Computed values

Compound; Symmetry; Case; Theory; Remark; Volume change per V atom (from the pure host) [Å³]
elemental ruthenium (Ru); P6_3/mmc, no. 194; ordered alloy with V substituting for 1 of 16 Ru atoms, neutral Ru15V cell of symmetry P-6m2; r2SCAN meta-GGA; good to about 1 Å³; -0.4